Q: What does TPSS give for Cu3S4 in Fd-3m?
A: The average DOS within approximately ±0.4 eV of the Fermi level is 0.802 states/eV per atom.

Task: estimate the DFT (PBE) result for the (111) surface of L12 ScPd3 (4.6 Å thick film).
Answer: vacuum work function 4.39 eV

Q: What does PET-OMat-S+D3(BJ) (machine-learned potential) give for neutral Se on the Mo site (Se(Mo)) in ordered W0.5Mo0.5Se2 in #187 (vs. pure elements, 24 atoms/cell)?
A: The defect formation enthalpy ΔHf is 4.55 eV.

Task: estimate the DFT (PBE) result for the (100) surface of γ-AlH3 (8.1 Å thick film).
Answer: electron affinity 2.90 eV

Task: estimate the DFT (PBE) result for the (001) surface of ordered Hf0.5Ti0.5Si2 in #12 (14.5 Å thick film).
Answer: average nearest-neighbor distance 2.510 Å, slab thickness between the outermost nuclei 12.78 Å and smallest interatomic separation 2.357 Å

Task: estimate the DFT (r2SCAN) result for ordered Ta0.5Nb0.5N in #187.
Answer: average DOS within approximately ±0.2 eV of the Fermi level 0.050 states/eV per atom

Task: estimate the DFT (PBE) result for Pt substituting for Fe in MnFe2Al in Immm (under +0.75% of biaxial strain in the (100) plane ({110} on the underlying cubic axes), 1 in 16).
Answer: theoretical energy of the lowest unoccupied state relative to the highest occupied state 0.000 eV

Task: estimate the PET-OMAD-S (machine-learned potential) result for the (10-10) surface of Al2InGaO6 in P-3m1 (5.4 Å film).
Answer: E_surf 1.00 J/m²

Task: estimate the DFT (PBE) result for the (001) surface of FeB-type MnB in Pnma (4.1 Å film) (remark: doubtful).
Answer: vacuum work function 4.74 eV

In the lab, GaSe (phase not stated) shows an electron affinity of 3.35 eV.
Task: estimate the DFT (LDA) result for a two-dimensional (2D) nanosheet of beta-GaSe in #194 (number of layers: 2).
Answer: electron affinity 4.22 eV

Task: estimate the PBE+D3(BJ) result for Cu5ZnS4Te2 in #156.
Answer: ΔEf -0.18 eV atom⁻¹

Q: What does MACE-MPA-0 (machine-learned potential) give for a neutral vacant Al site (Va(Al)) (next to 7 Al and 5 Cu) in Cu3Al4 in #12 (35-atom simulation cell, Al-rich chemical potentials)?
A: The defect formation enthalpy ΔHf is 0.33 eV.

Task: estimate the DFT (PBE) result for Mo6C5 in #12.
Answer: average DOS within approximately ±0.4 eV of the Fermi level 0.588 states/eV per atom

Task: estimate the AM05 result for CuAu-ordered GaAlN2 in P-4m2.
Answer: theoretical largest Eg near the Fermi energy 2.925 eV and theoretical energy of the lowest unoccupied state relative to the highest occupied state 2.925 eV

Task: estimate the DFT (r2SCAN) result for the (100) surface of Si2CGe in #31 (12.4 Å thick film).
Answer: valence band maximum below the vacuum level 5.16 eV

Task: estimate the SevenNet-l3i5 (machine-learned potential) result for the (100) surface of CoNiGeSi in #4 (4.6 Å thick film).
Answer: E_surf 0.77 J/m²